Simulation summary

* Ti8Co3Cu (C222): PET-OMat-S (machine-learned potential) shear modulus (Hill average) 12.57 GPa, Young's modulus (Hill average) 36.52 GPa, Poisson's ratio (Hill average) 0.453, longitudinal speed of sound in a polycrystal 5.012 km/s, transverse speed of sound in a polycrystal 1.475 km/s, elastic Debye temperature 203.3 K
* CrCu₃ (I4/mmm): DFT-PBEsol bulk modulus 151 GPa
* Hf₂CS MAX phase, biaxially strained by -2% in the (0001) plane: BEEF-vdW volume 14.6 Å³ per atom
* Zr₆W (R-3): EAM (force field) lowest optical phonon at the zone centre (negative if imaginary) 32.90 cm⁻¹
* Ti₂GaC (R3m): PET-OMAD-S (machine-learned potential) volume 13.4 Å³ per atom
* KSnS₂ (R-3m): PET-OMAD-S (machine-learned potential) elastic constant C44 25.41 GPa, Poisson's ratio (Hill average) 0.319, longitudinal speed of sound in a polycrystal 4.040 km/s, transverse speed of sound in a polycrystal 2.083 km/s, elastic Debye temperature 238.2 K
* Sr₃Sc₂O₅Te (P4/mmm): DFT-PBEsol formation energy -3.01 eV per atom
* Nb4Si4BiSb3 (I4mm): TM density of states within about 0.4 eV of the Fermi level 0.241 states/eV per atom
* K₂AlGaSe₄ (C2), C2-ordered, unlike-pair fraction 100%: PBEsol+D3(BJ) theoretical band gap 2.46 eV
* MgNi₅Sn (P4/mmm): DFT-PBEsol reflectance at 589 nm 65.01 %, refractive index at 589 nm 2.085, extinction coefficient at 589 nm 3.784, refractive index at 193 nm 0.940, extinction coefficient at 193 nm 1.840, lowest optical phonon at the zone centre (negative if imaginary) 102.5 cm⁻¹
* ZnNbVO6 (Cm): DFT (LDA) hole mass (harmonic mean over directions) 1.674 m_e
* SrCu₂Se₄ (I4₁/a): DFT (r2SCAN) density 5.135 g/cm³, mean distance to the nearest neighbour 2.456 Å, lattice constant c 11.42 Å, mean distance from the Se site to its 2 nearest neighbours 2.376 Å
* InCuS (R-3m): DFT (r2SCAN) volume 22.4 Å³ per atom
* LuScCu₂O₂Se₂ (P4mm): DFT-PBEsol shear modulus (Hill average) 34.61 GPa, Young's modulus (Hill average) 92.93 GPa, elastic constant C11 195.4 GPa, elastic constant C12 65.96 GPa, elastic constant C13 63.04 GPa
* Rb₃RhO₄ (I4/mmm), -3% axial strain along [100] at fixed cross-section: hybrid DFT (HSE06) theoretical band gap 1.09 eV
* Sn₂PtS₆, 2D sheet: hybrid DFT (HSE06) (remark: doubtful: it includes the strain energy of another functional's geometry) formation energy -0.44 eV per atom